Calculated properties

formula	theory	remark	activation barrier from the adsorbed reactant [eV]	energy of the transition state relative to the gas-phase reactant [eV]
Al(CH3CH(CH2)CH3)2Br(ad) → Al(CH3CH(CH2)CH3)2(ad) + Br(ad) on Al3Ta(110) (Al-terminated)	rev-vdW-DF2	this method missed its lab check	0.28	-1.46